LiBiZr2Se6 [Pmm2], at 2 GPa; PBE0; theoretical band gap: 1.7 eV
Nb$_{3}$Mn$_{3}$YGe$_{6}$ [P6mm, no. 183]; MACE-MPA-0 (machine-learned potential); formation energy: -0.3 eV/atom
Co$_{4}$YLaP$_{4}$ [C2/m, no. 12], magnetic moments reversed on every other (110) plane; WC (remark: doubtful: it includes the strain energy of another functional's geometry); energy relative to the ferromagnetic start: 49.51 meV per Co atom
ordered Sb$_{2}$S$_{1.5}$Te$_{1.5}$ [C2/m, no. 12]; rVV10; theoretical band gap: 0.0 eV
Be$_{4}$CdS$_{4}$Te [R3m, no. 160]; PET-OMat-S (machine-learned potential); bulk modulus: 58 GPa
chalcopyrite InLiTe$_{2}$; HSE06@PBE; theoretical band gap: 2.0 eV [experiment: band gap = 1.5 eV (tetragonal, direct)]
In$_{5}$AuS$_{8}$ [F$\bar{4}$3m, no. 216]; DFT (PBE) (remark: doubtful: it includes the strain energy of another functional's geometry); formation energy: -0.5 eV/atom
AlBaSiH [P3m1, no. 156], -2.4% biaxial strain in (0001), no Poisson relaxation; DFT (PBE) (remark: doubtful: it includes the strain energy of another functional's geometry); energy relative to the unstrained cell: 25.12 meV/atom
B1 CrN; DFT (PBEsol) (remark: not the ground state); elastic Debye temperature: 639.6 K
TiSiC$_{2}$ [P3m1, no. 156]; DFT (LDA); theoretical smallest direct gap: 0.906 eV
Zn$_{5}$Hg$_{2}$CdTe$_{8}$ [Pm, no. 6]; GLLB-SC; electron effective mass: 0.08 m_e
TlInSeTe [Ima2], -2% biaxial strain in the (010) plane; DFT (PBE); hole mass (harmonic mean over directions): 0.331 m_e; energy relative to the unstrained cell: 3.714 meV/atom; mean in-plane stress, positive in tension: -0.938 GPa
SnNbSr$_{2}$O$_{6}$ [P4/mmm, no. 123]; DFT (LDA); volume: 13 Å³/atom
AuAgCl$_{2}$ [R$\bar{3}$m, no. 166]; PET-OMat-S (machine-learned potential) (remark: doubtful: it relaxed to a cell whose proportions differ from the given one's by over 8%; without LO-TO splitting); highest zone-center phonon: 179 cm-1
1T-PtSe2 [P-3m1], -1% uniaxial strain along [1-100]; LDA (VWN); density of states within about 0.2 eV of the Fermi level: 0.251 states/eV per atom
Zr$_{2}$LaKO$_{6}$ [Fm$\bar{3}$m, no. 225]; DFT (PBE); shear modulus (Hill average): 85.53 GPa; Young's modulus (Hill average): 217.4 GPa; elastic constant C11: 318.9 GPa; elastic constant C12: 77.59 GPa; elastic constant C44: 67.76 GPa